compound	symmetry	case	method	remark	(1+/2+) CTL above the VBM [eV]	(1+/2+) CTL below the CBM [eV]	(0/1+) CTL above the VBM [eV]	(0/1+) CTL below the CBM [eV]
WO3	P21/c, monoclinic	aluminum replacing tungsten (Al_W)	r²SCAN with HSE06 band edges	a charge may not be stable; the host's gap is unsure; the carriers probably lie mostly on the host's atoms	1.22	1.88	1.26	1.84